Crystal & Case & Functional & Remark & Nuclear quadrupole coupling constant C_Q of ¹⁷O [MHz] & Asymmetry parameter of the nuclear quadrupole interaction \\
\hline
low-density a-InGaZnO$_{4}$ (ρ = 5.24 g/cm³) & O atom (bonded to 1 In, 1 Ga and 2 Zn at 1.89 to 2.21 Å), non-defective cell, melt-quench realization 1 & r2SCAN meta-GGA & such values missed their lab check; a learned potential made the glass; the sign means little, as η is near 1 & 1.75 & 0.90 \\